First-principles data

| compound | space group | system | theory | remark | result |
|---|---|---|---|---|---|
| SiOCN glass (H atomic fraction 11%, model stoichiometry Si₄₀O₄₀N₁₈C₁₀H₁₄) | - | one CH4 molecule, at one cell's bottleneck, in a ring of 11 Si, 2 C, 2 N and 7 O atoms, centred 2.29 Å from the nearest atom of the undisturbed glass, closest contact H to H 1.88 Å | r2SCAN+rVV10 | the glass is a bond-switching model | length of the jump through the saddle point 7.1 Å; max net atomic shift over the hop (glass atoms only) 0.0 Å; Em of that single hop from its higher-energy site (coarser settings) 0.65 eV; diffusion barrier of that individual hop from its more stable site, with coarser settings 0.66 eV |
| V-doped 2H-WS₂ (P63/mmc, 12.5% of W sites substituted, 2.3×10²¹ cm⁻³) | - | bulk layered structure, periodically repeated neutral impurities, r2SCAN+rVV10 lattice of the pure host, spin-orbit coupling not included | LAK on r2SCAN+rVV10 geometries | not checked against measurements | mean energy of the lowest V d level in the valence band (above the valence band edge) -1.21 eV; bottom of the lowest V d level in the valence band (above the valence band edge) -1.42 eV; top of the lowest V d level in the valence band (above the valence band edge) -1.03 eV; filling of the lowest V d level in the valence band 100 %; share on V of the lowest V d level in the valence band 32 % |
| bare wurtzite ZnO(10-10) | - | ordered monolayer of the phosphonic acid C8H19O3P (R-PO(OH)2 → RPO3H* + H*, R = octyl, H* on a surface anion), packing density 3.98 molecules/nm², 2 per supercell | r2SCAN+rVV10 on rev-vdW-DF2 geometries | this kind of calculation missed its lab check; such changes were mostly too negative; a proton has passed between the heads, so the equation gives their average form | coating-induced work function change Δφ from the vacuum level shift under flat-band conditions -0.18 eV |
| methylated amorphous SiO2 (a model of SiOCH), with 2.8 Si-CH3 and 1.4 OH per nm² | - | reaction O-H* + CoCp2 → O-Co(C5H5)* + CpH (CoCp2 = bis(cyclopentadienyl)cobalt), 1.45 nm² cell | r2SCAN+rVV10 | not checked against measurements; its electronic state is in doubt; one patch of a glass that a learned potential made; the slab may have a lower form | reaction energy to the fully separated products, referenced to the separated reactants 0.81 eV; gaseous product desorption energy 1.24 eV |
| wz-GaN with a cation-site In concentration of 33.3% | - | (0001) layer biaxially strained by -3%, one quasi-random Ga₃₂In₁₆N₄₈ structure, one polar domain | PBEsol | not checked against measurements | C11 324 GPa; C12 155 GPa; C13 107 GPa; C33 371 GPa; C44 66 GPa |
| a single Co adatom on monolayer 1T-SnS2 | - | - | PBEsol | the same calculation in r2SCAN+rVV10 missed its lab check on barriers | minimum activation energy for surface diffusion by hopping 1.544 eV |
| the gas-phase ligand exchange ReCl5 + AlH3 → ReHCl4 + AlH2Cl | - | - | ωB97X-D3(BJ) | - | entropy of reaction at 298 K and 1 bar 32.3 J/(mol K); reaction zero-point energy change ΔE_ZPE 6.4 kJ mol⁻¹ |
| Heusler Ni2ZrGa | Fm-3m | r2SCAN structure | LAK | the lattice has imaginary phonons at 295 K in one or more functionals | Sharvin conductance per unit area through the (001) plane 0.664 ×10¹⁵ S/m²; Sharvin conductance per unit area through the (110) plane 0.718 ×10¹⁵ S/m²; Sharvin conductance per unit area through the (111) plane 0.763 ×10¹⁵ S/m² |
| Ta at the hcp Ru (21-31) twin grain boundary | - | on a Ru site at a distance of 2.4 Å from the grain boundary plane, 1 solute atom per 0.93 nm² of boundary | r2SCAN | this method missed its lab check | energy of the segregated solute minus that of the solute on a substitutional site in bulk Ru -0.33 eV |
| Sb substituting for Si at the coincidence interface of tetragonal MoSi2(110) with β-Si3N4(0001) | - | on the highest-compression Si site, 1 solute per 0.53 nm², 3:1 surface-cell ratio, 29.9° in-plane rotation, Si₃N₄ under 3.1% and 2.8% strain | r2SCAN | not checked against measurements; an idealized interface, with no sites tried inside the Si3N4 | segregation energy relative to a substitutional site in bulk MoSi₂ (negative = favorable segregation) -0.66 eV |
| B at the Σ5 symmetric tilt grain boundary with [001] tilt axis and (310) GB plane in bcc W | - | one solute per 0.79 nm² of boundary area | PBEsol | only its sign in r2SCAN was checked against measurements | Rice-Wang change in cleavage work per impurity atom (negative when embrittling), impurity at its minimum-energy site on either cleaved surface 0.54 eV |
| HF₂⁻ attack in water that opens the SiF₂O(SiH₂O) ring (a cluster mimicking strained SiO₂) at the Si–O bond of SiF₂-O | - | 1 M etchant, 3 more waters treated explicitly, associative channel | ωB97M-V/SMD//B3LYP-D4 | this method missed its lab check; no saddle was found, so a constrained structure stands in for it | Gibbs free energy of the first transition state (Si-O bond formation) relative to the separated reactants at 25 °C 28.3 kJ mol⁻¹ |
| the reaction Ir(CF3C(O)CC(CF3)O)* → Ir* + CF3C(O)CC(CF3)O* on Ir(211) | - | - | harmonic transition-state theory on rev-vdW-DF2 | this method missed its lab check on barriers; the barrier may be too low, as DFT didn't follow the whole path | log10 of the forward rate constant in s⁻¹ at 200 °C 3.2; log10 of the forward rate constant in s⁻¹ at 300 °C 4.9; log10 of the forward rate constant in s⁻¹ at 400 °C 6.1; base-10 logarithm of the per-site reverse rate constant in s⁻¹ at 300 °C and unit coverages 4.7 |
| isolated neutral C–Kr atom pair | - | lowest potential curve found, separated-atom asymptote set to zero | scalar-relativistic ωB97M-V | not checked against measurements | energy relative to the separated atoms at R = 1.5 Å 4.551 eV; energy relative to the separated atoms at R = 1.6 Å 2.978 eV; energy relative to the separated atoms at R = 1.8 Å 1.289 eV; energy relative to the separated atoms at R = 2 Å 0.531 eV; energy relative to the separated atoms at R = 2.2 Å 0.184 eV; energy relative to the separated atoms at R = 2.4 Å 0.030 eV |
| PtAl | P2₁3 | - | PBEsol + non-self-consistent spin-orbit coupling on rescaled r2SCAN geometries | not checked against measurements | area-normalized bulk ballistic conductance G_bal/A along [10-1] at 300 K 0.199 ×10¹⁵ S/m² |
| zircon (ZrSiO₄) | - | As-for-O substitution | DD-RSH-CAM | - | minimum As–O interatomic distance in charge state +5 1.76 Å; off-center distance of the As dopant, charge state +5 1.45 Å; minimum As–O interatomic distance in charge state +3 1.80 Å; off-center distance of the As dopant, charge state +3 1.19 Å; minimum As–O interatomic distance in charge state +1 1.89 Å; off-center distance of the As dopant, charge state +1 0.82 Å |